Calculated properties

When MgAlH5 (space group C2221) is calculated with DFT-r2SCAN, the Al 3p electron count per atom (filled states) is 1.9, the VBM-referenced center of mass of the occupied Al 3p partial DOS is -3.28 eV, the H 1s electron count per atom (filled states) is 1.4 and the VBM-referenced center of mass of the occupied H 1s partial DOS is -2.46 eV.

We ran DFT-r2SCAN on La3AgSn2 (space group Pnma, no. 62) and found that its local magnetic moment on Ag is 0.04 μ_B.